Simulation summary

At the MACE-MPA-0 (machine-learned potential) level, AuScS$_{2}$ (#166) (remark: without LO-TO splitting) shows an ω$_{max}$(Γ) of 401 cm⁻¹. According to HSE12, L12 VIr$_{3}$ has a density of electronic states g(E) within roughly 0.2 eV on either side of the Fermi level of 0.248 states/eV per atom and a Fermi-surface average of v$_{F}$ of 9.320 10⁵ m/s.